Formula & Symmetry & Case & Method & Result \\
\hline
Ni₂Ti & P6₃/mmc & (10-10) face, 12.2 Å thin film & DFT-r2SCAN & mean nearest-neighbor separation 2.427 angstrom; slab thickness between the outermost nuclei 10.97 angstrom; separation of the closest pair of atoms 2.226 angstrom \\
BaGaInPd & R3m & - & optB88-vdW & density of states within about 0.2 eV of the Fermi energy 0.731 states/eV per atom; average Fermi velocity 4.261 10⁵ m/s \\